## Ba2Sn3O8 in C2/m, Cl on O's site, site 4i at 0.4 0 0.52
r2SCAN with HSE06 band edges results
remark: further charges may be stable
unpaired electrons (charge +1): 0.00
unpaired electrons (charge 0): 1

## Na2Ta4O11 in R-3c, Ni on Ta's site, site 18e at 0.36 0 0.25
r2SCAN with HSE06 band edges results
remark: further charges may be stable
transition level above valence band (-1/-2): 2.13 eV
transition level below conduction band (-1/-2): 2.88 eV
transition level above valence band (-2/-3): 2.48 eV
transition level below conduction band (-2/-3): 2.53 eV

## strontianite (SrCO$_{3}$) in Pnma, strontium-site holmium
r2SCAN with HSE06 band edges results
remark: 4f levels left out
transition level above valence band (+1/-1): 4.52 eV
transition level below conduction band (+1/-1): 1.93 eV

## FeY$_{6}$Sb$_{2}$ in P$\bar{6}$2m, (10$\bar{1}$0) face, outermost layer Y, subsurface Sb and Y
r2SCAN+rVV10 results
work function: 3.1 eV

## Hg$_{3}$MgSe$_{4}$ in P$\bar{4}$3m, mercury-site cerium
r2SCAN+rVV10 with HSE06 band edges results
remark: further charges may be stable
unpaired electrons (charge +1): 1

## Cu$_{2}$GeS$_{3}$ in Imm2, Cu$_{i}$ diffusion, path: the easiest that leads in all three directions
r2SCAN on a learned potential's paths results
migration barrier in all three directions: 0.32 eV

## sulvanite-type VCu$_{3}$Te$_{4}$, (100) face, outermost layer half a layer of Cu, subsurface 2 Te, from the bulk band edges
r2SCAN+rVV10 results
ionization energy: 4.4 eV

## MoCu$_{2}$Se$_{4}$ in P$\bar{4}$2m, selenium-site arsenic
HSE06 hybrid DFT results
transition level above valence band (0/-1): 0.85 eV
transition level below conduction band (0/-1): 0.50 eV

## orthorhombic Sr2Ge in Pnma, (001) surface, ending in Sr over Ge, from the bulk band edges
r2SCAN meta-GGA results
ionization energy: 2.4 eV

## RbBSe$_{3}$ in P2$_{1}$/c, selenium-site bromine, on the 4e position, fractional coordinates 0.04, 0.69, 0.86
HSE06 hybrid DFT results
remark: further charges may be stable
transition level above valence band (+1/-1): 1.21 eV
transition level below conduction band (+1/-1): 1.29 eV

## AuSrBaAs in F$\bar{4}$3m, (331) face, outermost layer half a layer of Au, subsurface Sr, from the bulk band edges
HSE06 hybrid DFT results
electron affinity: 2.5 eV

## CaLaRh in P3m1
r2SCAN+rVV10 results
exfoliation energy: 51.8 meV/Å²
exfoliation energy: 247 meV/atom
exfoliation energy from a better stacking: 53.8 meV/Å²
layer states at Fermi level: 0.98 per eV per atom
layer step in vacuum level: 0.03 eV